1. amorphous In-Ga-Zn oxide (In:Ga:Zn = 2:1:3), Zn atom (bonded to 4 O; 3.75 Å from the defect) at an O vacancy holding two H (charge +2; as one H on metal and a hydroxyl; the missing O was bonded to 2 In and 2 Zn; nearest metals In at 2.1 Å, In at 2.2 Å, Zn at 2.6 Å, Zn at 3.1 Å and Zn at 3.2 Å): HSE06 on r2SCAN geometries (remark: such values missed their lab check; a learned potential made the glass) ⁶⁷Zn quadrupolar coupling constant C_Q -28.3 MHz
2. amorphous mixed oxide of indium, gallium and zinc in the atomic proportions 10:1:1, Ga atom (bonded to 4 O at 1.82 to 1.88 Å), defect-free, quenched sample 6: LAK on r2SCAN geometries (remark: such values missed their lab check; a learned potential made the glass) gallium-71 quadrupolar coupling C_Q 12.1 MHz
3. hydroxyl-covered anatase TiO2(001) with a terminal OH density of 4.7 × 10¹⁴ cm⁻², surface Ti atom (bonded to 5 O, and to Cl of the adsorbate; 1.6 Å below the adsorbate-free surface's top heavy atom; one of 3 alike) beside intact adsorbed HfCl4, coverage 0.78 per nm²: HSE06 ΔSCF on r2SCAN+rVV10 geometries (remark: its lab check passed, but had no case like this; the real surface's full reconstruction is left out; its calibration, in a metal, may not carry over; less sure for a transition metal in a compound) E_B(Ti 2p3/2) (adsorbate-free surface E_vac = 0, calibrated to one experimental line) 463.61 eV
4. HfO2 (Pca21), Si on Hf's site next to Y on Hf's site, charge 0, spin 1/2, about C1 symmetry, nucleus: Hf with 7 O at 2.03 to 2.37 Å, 2.05 Å from the atom with the most spin: PBEsol on HSE06 geometries (remark: a lower, rearranged state exists; the electron may be partly the host's own; the isotropic part lacks core polarization) isotropic hyperfine coupling constant of ¹⁷⁷Hf -12.2 MHz, ¹⁷⁷Hf anisotropic hyperfine parameter b (A∥ = a + 2b) -0.35 MHz